{"formula": "stibnite Sb2S3", "sg": "Pnma", "case": "Al on Sb's site, on the 4c site with 5 S neighbours at a mean 2.70 Å", "xc": "r2SCAN+rVV10 with HSE06 band edges", "remark": "a lower state may be missing", "ZPL position for hole capture by a center of charge -2 [eV]": 1.34, "lattice reorganization energy λ (h⁺ capture, initial q = -2) [eV]": 0.61, "mean energy of the phonons coupled to hole capture by a centre of charge -2 [meV]": 13, "lower bound on the Huang–Rhys factor S for hole capture in charge state -2": 45.1, "classical hole capture barrier from the configuration coordinate diagram (initial charge -2) [eV]": 0.22, "emission FWHM at 300 K for hole capture in charge state -2 [eV]": 0.42}
{"formula": "Zn4SeS3", "sg": "P-43m, No. 215", "case": "Ge-for-Se substitution, atomically ordered alloy", "xc": "DD-RSH-CAM", "ZPL position for electron capture by a center of charge +1 [eV]": 2.18, "relaxation energy for electron capture in charge state +1 [eV]": 0.63, "⟨ħω⟩ (e⁻ capture, initial q = +1) [meV]": 23, "lower limit on the Huang–Rhys factor for electron capture by a center of charge +1": 28.1, "classical electron capture barrier ΔE_b (initial charge +1) [eV]": 0.94, "E_em (radiative e⁻ capture, initial charge +1) [eV]": 1.54}
{"formula": "InAl3As4", "sg": "P-43m, No. 215", "case": "Re-for-In substitution, atomically ordered alloy", "xc": "r2SCAN with HSE06 band edges", "ZPL position for electron capture by a center of charge +1 [eV]": 1.38, "relaxation energy for electron capture in charge state +1 [eV]": 0.11, "PL FWHM (300 K, electron capture, initial charge +1) [eV]": 0.18}
{"formula": "MgZnSe2", "sg": "P-4m2", "case": "interstitial Ti, an ordered alloy", "xc": "HSE06", "remark": "a lower state may be missing; this method missed its lab check on levels", "ZPL position for hole capture by a center of charge +1 [eV]": 1.89, "lattice reorganization energy λ (h⁺ capture, initial q = +1) [eV]": 0.31, "mean energy of the phonons coupled to hole capture by a centre of charge +1 [meV]": 29, "lower bound on the Huang–Rhys factor S for hole capture in charge state +1": 10.8, "classical hole capture barrier from the configuration coordinate diagram (initial charge +1) [eV]": 1.97, "PL peak position for radiative hole capture by the +1 charge state [eV]": 1.57}
{"formula": "wurtzite BeO", "sg": "P6_3mc, No. 186", "case": "interstitial Ag", "xc": "HSE06", "remark": "a lower state may be missing; the guest may have taken a host atom's site; the carriers may be the host's own; this method missed its lab check on levels", "ZPL position for hole capture by a center of charge 0 [eV]": 6.50, "lattice reorganization energy λ (h⁺ capture, initial q = 0) [eV]": 1.24, "PL peak position for radiative hole capture by the 0 charge state [eV]": 5.26, "emission FWHM at 300 K for hole capture in charge state 0 [eV]": 0.85}
{"formula": "Ge4SeS3", "sg": "P-1", "case": "In on Ge's site, an ordered alloy, on the 2i site with 3 S neighbours at a mean 2.44 Å", "xc": "r2SCAN+rVV10 with HSE06 band edges", "remark": "this method missed its lab check on levels", "ZPL position for electron capture by a center of charge 0 [eV]": 1.01, "relaxation energy for electron capture in charge state 0 [eV]": 0.23, "⟨ħω⟩ (e⁻ capture, initial q = 0) [meV]": 26, "lower limit on the Huang–Rhys factor for electron capture by a center of charge 0": 8.6, "classical electron capture barrier ΔE_b (initial charge 0) [eV]": 0.67, "PL FWHM (300 K, electron capture, initial charge 0) [eV]": 0.27}
{"formula": "rhombohedral BaTiO3", "sg": "R3m", "case": "Ta on Ba's site", "xc": "HSE06", "ZPL position for hole capture by a center of charge +2 [eV]": 3.28, "lattice reorganization energy λ (h⁺ capture, initial q = +2) [eV]": 0.80, "mean energy of the phonons coupled to hole capture by a centre of charge +2 [meV]": 86, "lower bound on the Huang–Rhys factor S for hole capture in charge state +2": 9.2, "classical hole capture barrier from the configuration coordinate diagram (initial charge +2) [eV]": 1.93, "PL peak position for radiative hole capture by the +2 charge state [eV]": 2.48}
{"formula": "rutile GeO2", "case": "Fe-for-Ge substitution", "xc": "r2SCAN with HSE06 band edges", "remark": "this method missed its lab check on levels", "ZPL position for electron capture by a center of charge +1 [eV]": 2.97, "relaxation energy for electron capture in charge state +1 [eV]": 0.56, "⟨ħω⟩ (e⁻ capture, initial q = +1) [meV]": 77, "lower limit on the Huang–Rhys factor for electron capture by a center of charge +1": 7.2, "classical electron capture barrier ΔE_b (initial charge +1) [eV]": 2.62, "PL FWHM (300 K, electron capture, initial charge +1) [eV]": 0.51}